DFT results

ScPt5Zn4 [P4/mmm, #123], (110) surface plane, slab thickness = 8.2 Å by DFT-PBEsol -> γ_surf 1.74 J/m²
Ti2Mo3 [R-3m, #166] by rVV10 -> density of states within about 0.2 eV of the Fermi energy 0.993 states/eV per atom